Mg3RhSc4 [P4/mmm, tetragonal], neutral Sc vacancy (13-fold site), periodic cell with 32 atoms
functional: DFT (PBEsol)
remark: doubtful
total spin magnetic moment of the cell: 0.612 Bohr magnetons

hexagonal WC [P-6m2], Se substituting for C, 1 in 18
functional: HSE06 hybrid DFT
remark: doubtful: it includes the strain energy of another functional's geometry
substitution energy: 3.49 eV

Ag2GaSnSr [I4mm, tetragonal], In at the Ag position, on 1 of 10 sublattice sites
functional: r²SCAN+rVV10
remark: doubtful: it includes the strain energy of another functional's geometry
substitution energy: -0.39 eV

LaO6SbZr(11-20) surface [P312, trigonal], slab thickness = 8.1 Å
functional: r2SCAN meta-GGA
CBM depth below vacuum: 3.74 eV

O4Ti3 [I4/mmm, tetragonal], S at the O position (4-fold site), on 1 of 20 sublattice sites
functional: DFT (PBEsol)
substitution energy: 4.16 eV

As2BaIrNi(100) surface [I-4m2, tetragonal], slab thickness = 10.0 Å
functional: r2SCAN meta-GGA
mean nearest-neighbour distance: 2.536 Å
separation of the film's two opposite outermost atomic planes: 8.838 Å
separation of the closest pair of atoms: 2.279 Å

Ta4PdIr11 [Amm2], close pair
functional: HSE12s
remark: doubtful: it includes the strain energy of another functional's geometry
E(pair) − E(isolated defects): -0.069 eV

Sb4Se3Te3, 2D slab
functional: DFT-LDA
remark: doubtful
CBM depth below vacuum: 4.95 eV